r2SCAN ΔSCF on r2SCAN+rVV10 geometries gives a surface Ru atom (bonded to H, O and 9 Ru; 1.1 Å below the adsorbate-free surface's top heavy atom; one of 6 alike) beside reacted trisilylamine (split into H4NSi3 (on O and Ru) and 5 × H (on Ru)) on O(2×2)/Ru(0001) surface with hcp-site O at 1/4 ML coverage (areal coverage of 0.99 per square nanometer) (remark: its lab check passed, but had no case like this; other products may be lower) a Ru 3d5/2 binding energy (referenced to the Fermi level, calibrated to one measured line) of 280.06 eV, a Ru 3d5/2 binding energy shift relative to the substrate peak of 0.07 eV, a ΔBE_initial(Ru 3d5/2) vs. substrate peak of 0.14 eV and a final-state contribution to the Ru 3d5/2 core-level shift relative to the substrate peak of -0.07 eV.
r2SCAN ΔSCF on r2SCAN+rVV10 geometries predicts that a surface Ru atom (bonded to 6 Al and 4 Ru, and to Cl of the adsorbate; 0.2 Å above the adsorbate-free surface's top heavy atom; one of 4 alike) beside intact adsorbed TaCl5 on pristine RuAl (110) facet (areal coverage of 1.00 per square nanometer) (remark: its lab check passed, but had no case like this; its calibration, in a metal, may not carry over; at best metastable, as a reacted form is lower) has a Ru 3d5/2 binding energy (referenced to the Fermi level, calibrated to one measured line) of 278.94 eV.